Computed values

At the transition-state theory on rev-vdW-DF2//r²SCAN+rVV10 level, the reaction O-H* + SiH3(NiPr2) → O-SiH3* + HNiPr2 (SiH3(NiPr2) = (diisopropylamino)silane) on methylated amorphous SiO2 (a model of SiOCH), with 2.8 Si-CH3 and 1.4 OH per nm² (1.45 nm² cell, gas at 10 Pa) (remark: this method missed its lab check on sticking probabilities; one patch of a glass that a learned potential made; the slab may have a lower form) shows a Arrhenius activation energy of the reaction from the adsorbed state (250 °C) of 0.31 eV, a log10 of the rate constant of the reaction from the adsorbed state in s⁻¹ (250 °C) of 8.8, a log10 of the reverse rate constant in s⁻¹ (250 °C) of 4.5 and a log10 of the reaction probability per collision (250 °C) of -4.3.
At the transition-state theory on optB88-vdW//r²SCAN+rVV10 level, the reaction [C4H9O3P]H* + HfI4 → [C4H9O3P]HfI3* + HI at a full inhibitor layer of butylphosphonic acid (bound by BuPO3H2 + OH* → PC4H10O3* + H2O; 3.3 per nm²), less one molecule per cell, on OH-terminated amorphous HfO2 (6.7 OH nm⁻²) (supercell area 1.19 nm², p_gas = 10 Pa) (remark: not checked against measurements; one patch of a glass that a learned potential made; with estimated vibrations) shows a Arrhenius activation energy of the reaction from the adsorbed state (250 °C) of 0.88 eV, a log10 of the rate constant of the reaction from the adsorbed state in s⁻¹ (250 °C) of 4.7, a log10 of the reverse rate constant in s⁻¹ (250 °C) of -0.4, a Arrhenius activation energy of desorption of the gaseous product (250 °C) of 0.77 eV, a log10 of the rate constant of desorption of the gaseous product in s⁻¹ (250 °C) of 7.3 and a log10 of the reaction probability per collision (250 °C) of 0.0.
According to transition-state theory on r²SCAN+rVV10, the reaction Ru(EtCp)2 → C14H17Ru* + H* (by C-H scission; Ru(EtCp)2 = bis(ethylcyclopentadienyl)ruthenium) at a full inhibitor layer of butanethiol (bound by BuSH → C4H9S* + ½ H2; 6.1 per nm²) on bare Cu(111) surface (supercell area 1.48 nm², p_gas = 10 Pa) (remark: not checked against measurements; a surface atom is drawn up, over an unknown barrier; from a constrained structure, not a true saddle; with estimated vibrations) has a Arrhenius activation energy of the reaction from the adsorbed state (250 °C) of 3.27 eV, a log10 of the prefactor of the reaction from the adsorbed state in s⁻¹ (250 °C) of 13.9, a log10 of the rate constant of the reaction from the adsorbed state in s⁻¹ (250 °C) of -17.7 and a log10 of the reaction probability per collision (250 °C) of -32.7.
At the transition-state theory on HSE06-D3(BJ)//r²SCAN+rVV10 level, the reaction O-H* + MoCl5 → O-MoCl4* + HCl on (0001) face of 4H-SiC with a single OH on every outermost silicon (supercell area 0.98 nm², p_gas = 10 Pa) (remark: r2SCAN+rVV10 missed its lab check on sticking probabilities; a higher saddle may lie on the way; on the hexagonally stacked one of this polytype's two terraces) shows a Arrhenius activation energy of the reaction from the adsorbed state (250 °C) of 0.56 eV, a log10 of the rate constant of the reaction from the adsorbed state in s⁻¹ (250 °C) of 5.1, a log10 of the reverse rate constant in s⁻¹ (250 °C) of 2.9 and a log10 of the reaction probability per collision (250 °C) of -7.0.
At the transition-state theory on HSE06-D3(BJ)//r²SCAN+rVV10 level, the reaction OH* + BuPO3H2 → O2P(OH)Bu* + H2O (BuPO3H2 = butylphosphonic acid) on OH-covered Cu2O(100) (5.6 bridging OH per nm²), a model for native Cu oxide (supercell area 1.43 nm², p_gas = 10 Pa) (remark: r2SCAN+rVV10 missed its lab check on sticking probabilities) shows a Arrhenius activation energy of the reaction from the adsorbed state (250 °C) of 0.48 eV, a log10 of the rate constant of the reaction from the adsorbed state in s⁻¹ (250 °C) of 8.3, a log10 of the reverse rate constant in s⁻¹ (250 °C) of 12.9 and a log10 of the reaction probability per collision (250 °C) of 0.0.
According to transition-state theory on optB88-vdW//r²SCAN+rVV10, the reaction [C4H7O]* + HfCl4 → Cl* + [C4H7O]HfCl3* at a full inhibitor layer of butanal (bound by butanal → C4H7O* + ½ H2; 5.9 per nm²), less one molecule per cell, on bare Mo(110) (1.54 nm² cell, gas at 10 Pa) (remark: not checked against measurements; an inhibitor lifts off the surface, over an unknown barrier; an unconfirmed saddle; includes a rearrangement of the surface; the top may be a constrained point on the way into the layer; with estimated vibrations) has a Arrhenius activation energy of the reaction from the adsorbed state (250 °C) of 0.65 eV, a log10 of the rate constant of the reaction from the adsorbed state in s⁻¹ (250 °C) of 6.2, a log10 of the reverse rate constant in s⁻¹ (250 °C) of 7.4 and a log10 of the forward rate per site in s⁻¹, ignoring the reverse reaction (250 °C) of -1.9.
According to transition-state theory on HSE06-D3(BJ)//r²SCAN+rVV10, the reaction O-H* + HfCl4 → O-HfCl3* + HCl at a full inhibitor layer of aniline (bound by aniline + OH* → C6H6N* + H2O; 2.3 per nm²), less one molecule per cell, on hydroxylated monoclinic ZrO2(-111) with 4.5 bridging OH nm⁻² (supercell area 1.33 nm², p_gas = 10 Pa) (remark: not checked against measurements; from a constrained structure, not a true saddle; the true top may be higher; with estimated vibrations) has a Arrhenius activation energy of the reaction from the adsorbed state (250 °C) of 0.99 eV, a log10 of the rate constant of the reaction from the adsorbed state in s⁻¹ (250 °C) of 3.5 and a log10 of the reaction probability per collision (250 °C) of 0.0.
At the transition-state theory on optB88-vdW//r²SCAN+rVV10 level, the reaction Ru(EtCp)(dmpd) → Ru(EtCp)* + dmpd* (Ru(EtCp)(dmpd) = (2,4-dimethylpentadienyl)(ethylcyclopentadienyl)ruthenium) at a full inhibitor layer of acetic acid (bound by AcOH → C2H3O2* + ½ H2; 5.6 per nm²), less one molecule per cell, on bare TiN(100) (1.78 nm² cell, gas at 10 Pa) (remark: not checked against measurements; from a constrained structure, not a true saddle; with estimated vibrations) shows a Arrhenius activation energy of the reaction from the adsorbed state (250 °C) of 3.15 eV, a log10 of the rate constant of the reaction from the adsorbed state in s⁻¹ (250 °C) of -16.8 and a log10 of the reaction probability per collision (250 °C) of -22.8.
At the transition-state theory on rev-vdW-DF2//r²SCAN+rVV10 level, the reaction O-H* + SiMe3(NEt2) → O-SiMe3* + HNEt2 (SiMe3(NEt2) = (diethylamino)trimethylsilane) on OH-terminated amorphous Al2O3 (7.2 OH nm⁻²) (supercell area 1.11 nm², p_gas = 10 Pa) (remark: this method missed its lab check on sticking probabilities; one patch of a glass that a learned potential made; the slab has a lower form) shows a Arrhenius activation energy of the reaction from the adsorbed state (250 °C) of 0.95 eV, a log10 of the rate constant of the reaction from the adsorbed state in s⁻¹ (250 °C) of 1.9, a log10 of the reverse rate constant in s⁻¹ (250 °C) of -2.1 and a log10 of the reaction probability per collision (250 °C) of -8.3.
According to transition-state theory on optB88-vdW//r²SCAN+rVV10, the reaction Mo(NtBu)2(NMe2)2 → Mo(NtBu)2(NMe2)* + NMe2* (Mo(NtBu)2(NMe2)2 = bis(tert-butylimido)bis(dimethylamido)molybdenum) at a full inhibitor layer of ethanol (bound by EtOH → C2H5O* + ½ H2; 6.7 per nm²), less one molecule per cell, on bare W(110) (1.48 nm² cell, gas at 10 Pa) (remark: not checked against measurements; its electronic state is in doubt; the reference layer relaxed to a lower form; with estimated vibrations) has a Arrhenius activation energy of the reaction from the adsorbed state (250 °C) of 2.96 eV, a log10 of the rate constant of the reaction from the adsorbed state in s⁻¹ (250 °C) of -19.3 and a log10 of the forward rate per site in s⁻¹, ignoring the reverse reaction (250 °C) of -25.8.
According to transition-state theory on ωB97M-V//r²SCAN+rVV10, the reaction N-H* + HfCp(NMe2)3 → N-Hf(C5H5)(NMe2)2* + HNMe2 (HfCp(NMe2)3 = (cyclopentadienyl)tris(dimethylamido)hafnium) at a full inhibitor layer of pivalic acid (bound by tBuCOOH + NH2* → C5H9O2* + NH3; 3.4 per nm²), less one molecule per cell, on a-Si3N4 surface bearing 4.3 NH2 groups and 4.3 NH groups per nm² (supercell area 1.16 nm², p_gas = 10 Pa) (remark: not checked against measurements; from a constrained structure, not a true saddle; its edge-sharing tetrahedra may be unusually reactive; one patch of a glass that a learned potential made; the slab has a lower form; with estimated vibrations) has a Arrhenius activation energy of the reaction from the adsorbed state (250 °C) of 3.63 eV, a log10 of the rate constant of the reaction from the adsorbed state in s⁻¹ (250 °C) of -24.0 and a log10 of the reaction probability per collision (250 °C) of -35.3.
At the transition-state theory on rev-vdW-DF2//r²SCAN+rVV10 level, the reaction Mo(cht)(CO)3 → Mo(cht)(CO)2* + CO (Mo(cht)(CO)3 = tricarbonyl(cycloheptatriene)molybdenum) on OH-terminated amorphous TiO2 (4.1 OH nm⁻²) (supercell area 1.46 nm², p_gas = 10 Pa) (remark: this method missed its lab check on sticking probabilities; one patch of a glass that a learned potential made; with estimated vibrations) shows a Arrhenius activation energy of the reaction from the adsorbed state (250 °C) of 1.60 eV, a log10 of the rate constant of the reaction from the adsorbed state in s⁻¹ (250 °C) of -2.7, a log10 of the reverse rate constant in s⁻¹ (250 °C) of 8.7 and a log10 of the reaction probability per collision (250 °C) of -13.7.
According to transition-state theory on HSE06-D3(BJ)//r²SCAN+rVV10, the reaction O-H* + Ru(C6H6)(chd) → O-Ru(C6H6)(chd·H)* (Ru(C6H6)(chd) = (benzene)(1,3-cyclohexadiene)ruthenium) on amorphous WO3 with 4.1 OH per nm² (a model of tungsten's native oxide) (1.46 nm² cell, gas at 10 Pa) (remark: r2SCAN+rVV10 missed its lab check on sticking probabilities; a lower path may exist; one patch of a glass that a learned potential made; the saddle may be that of another motion) has a Arrhenius activation energy of the reaction from the adsorbed state (250 °C) of 0.04 eV, a log10 of the rate constant of the reaction from the adsorbed state in s⁻¹ (250 °C) of 12.3, a log10 of the reverse rate constant in s⁻¹ (250 °C) of 10.5 and a log10 of the forward rate per site in s⁻¹, ignoring the reverse reaction (250 °C) of 4.1.
According to transition-state theory on rev-vdW-DF2//r²SCAN+rVV10, the reaction nPrCOOH → C4H7O2* + H* (by C-H scission; nPrCOOH = butanoic acid) on bare Ru(0001) surface (supercell area 1.01 nm², p_gas = 10 Pa) (remark: this method missed its lab check on sticking probabilities) has a Arrhenius activation energy of the reaction from the adsorbed state (250 °C) of 0.23 eV, a log10 of the rate constant of the reaction from the adsorbed state in s⁻¹ (250 °C) of 9.8, a log10 of the reverse rate constant in s⁻¹ (250 °C) of 5.8 and a log10 of the reaction probability per collision (250 °C) of 0.0.
According to transition-state theory on optB88-vdW//r²SCAN+rVV10, the reaction [C4H9O3P]H* + HfCl4 → [C4H9O3P]HfCl3* + HCl at a full inhibitor layer of butylphosphonic acid (bound by BuPO3H2 + OH* → PC4H10O3* + H2O; 4.7 per nm²), less one molecule per cell, on OH-terminated amorphous Ta2O5 (4.7 OH nm⁻²) (supercell area 1.27 nm², p_gas = 10 Pa) (remark: not checked against measurements; from a constrained structure, not a true saddle; one patch of a glass that a learned potential made; the products lie above the transition state; the reference layer relaxed to a lower form; the slab has a lower form; with estimated vibrations) has a Arrhenius activation energy of the reaction from the adsorbed state (250 °C) of 0.52 eV, a log10 of the rate constant of the reaction from the adsorbed state in s⁻¹ (250 °C) of 8.1 and a log10 of the reaction probability per collision (250 °C) of 0.0.
According to transition-state theory on rev-vdW-DF2//r²SCAN+rVV10, the reaction [C2H3O2]* + Hf(NMe2)4 → NMe2* + [C2H3O2]Hf(NMe2)3* (Hf(NMe2)4 = tetrakis(dimethylamido)hafnium) at a full inhibitor layer of acetic acid (bound by AcOH + OH* → C2H3O2* + H2O; 4.1 per nm²) on amorphous MoO3 with 4.1 OH/nm² (model of the native oxide on Mo) (supercell area 1.46 nm², p_gas = 10 Pa) (remark: not checked against measurements; a lower path may exist; from a constrained structure, not a true saddle; includes a rearrangement of the surface; one patch of a glass that a learned potential made; the reference layer relaxed to a lower form; with estimated vibrations) has a Arrhenius activation energy of the reaction from the adsorbed state (250 °C) of 0.29 eV and a log10 of the rate constant of the reaction from the adsorbed state in s⁻¹ (250 °C) of 9.8.